Simulation summary

[PBEsol+DMFT] (110) GaZnFe4 surface in C2/m, No. 12, 3.5 Å film: max. long-lived d moment (PM state) = 2.400 μB, largest instantaneous d-shell magnetic moment = 2.653 μB
[SevenNet-l3i5 (machine-learned potential)] Ru3Pt2Ni in P3m1: cell volume per atom = 14.2 Å³/atom
[vdW-DF2] La2AsTe in P4/mmm, (110) surface, 9.4 Å film (remark: doubtful): average DOS within approximately ±0.2 eV of the Fermi level = 0.397 states/eV per atom
[SevenNet-l3i5 (machine-learned potential)] (010) V3Se4 surface in C2/m, No. 12, 6.7 Å film (remark: not the ground state): surface energy γ = 0.66 J m-2
[PBEsol] SnMgYb in P-62m, No. 189: cell volume per atom = 25.1 Å³/atom
[HSE06] PbCN2 in Pnma, No. 62, 2D slab, 1 layer: ionization potential = 4.96 eV
[PET-OMAD-S+D3(BJ) (machine-learned potential)] Al3GaBAs5 in R3m, No. 160 (remark: without LO-TO splitting): highest optical phonon frequency at Γ = 636 cm^-1
[sX-LDA] ZnK2Cs2Sb2 in R-3m, No. 166, V_Zn (q = 0) center, 28-atom cell: calculated largest energy gap near the Fermi level = 0.591 eV, calculated gap between the highest occupied and lowest unoccupied levels = 0.591 eV
[PBEsol] Bi2CdK4 in R-3m, No. 166, V_Cd (q = 0) center, 28-atom cell, from the pure elements: defect formation energy = 0.92 eV
[r²SCAN+D3(BJ)] Sn2CaS5 in Pmmn, No. 59, 2D slab, 1 layer: calculated E_gap = 1.76 eV
[HSE06] MgHg4STe4 in I-4m2: formation enthalpy = -0.40 eV atom⁻¹
[HSE06] CrSi4P4 in P1, No. 1, Se_P center (site 1 of 4), 1 in 16: total spin magnetic moment of the cell = 7.012 μB, largest on-site spin moment = 2.413 μB
[PBEsol+DMFT] (001) Zn3Ni4Mn2 surface in C2/m, No. 12, 14.7 Å film: max. long-lived d moment (PM state) = 3.317 μB, largest instantaneous d-shell magnetic moment = 3.494 μB
[WC] Pd3Te in I-4, (110) surface, 14.4 Å film (remark: doubtful: it includes the strain energy of another functional's geometry): surface energy γ = 0.77 J m-2
[r²SCAN+SOC] SnGa3Zn4La2 in P-4m2, No. 115, V_Zn (q = 0) center (site 3 of 3), 30-atom cell: average DOS within approximately ±0.4 eV of the Fermi level = 0.302 states/eV per atom
[PBEsol] BaAg2Bi2 in P-1, Pb substituting for Ag (6-fold site), 1 in 12: substitution energy E_sub = 0.57 eV